{"formula": "ZnZrF₆", "sg": "Fm3̄m", "xc": "MACE-MPA-0 (machine-learned potential)", "shear modulus (VRH average) [GPa]": 29.26, "modulus of elasticity (Hill average) [GPa]": 78.04, "C11 [GPa]": 159.3, "C12 [GPa]": 37.40, "C44 [GPa]": 17.03, "polycrystalline Poisson's ratio ν (Hill average)": 0.333}
{"formula": "TiVO4", "sg": "Cm", "case": "+3% uniaxial strain along [010]", "xc": "DFT-PBE", "maximum spin magnetic moment on a single atom [μB]": 1.005, "energy difference ΔE with respect to the unstrained lattice [meV/atom]": 7.082, "uniaxial tensile stress (negative in compression) [GPa]": 6.502}
{"formula": "YBiCr₂O₆", "sg": "R3", "case": "+3.6% biaxial strain in the (0001) plane, other dimensions held", "xc": "DFT-PBE", "calculated Eg [eV]": 1.0}
{"formula": "GeSiN₂O", "sg": "Cm", "case": "+3% biaxial strain in the (001) plane", "xc": "PET-OMat-S (machine-learned potential)", "energy difference ΔE with respect to the unstrained lattice [meV/atom]": 20.04, "average in-plane stress (σxx + σyy)/2 (tensile > 0) [GPa]": 8.091}
{"formula": "ordered Si₀.₅Ge₂.₅N₄", "sg": "Pm", "xc": "PET-OMAD-S (machine-learned potential)", "volume [A^3/atom]": 12}
{"formula": "YScInN₃", "sg": "Imm2", "xc": "PET-OMat-S (machine-learned potential)", "frequency of the lowest Γ-point optical mode (negative values denote imaginary frequencies) [cm^-1]": 116.6}
{"formula": "ScGe₂SbTe₅", "sg": "P3m1", "xc": "DFT-PBEsol", "remark": "doubtful: it includes the strain energy of another functional's geometry", "heat of formation [eV atom⁻¹]": -0.4}
{"formula": "TiSi", "sg": "Cmmm", "case": "-1.6% uniaxial strain along [001]", "xc": "DFT-PBE", "volume [A^3/atom]": 15}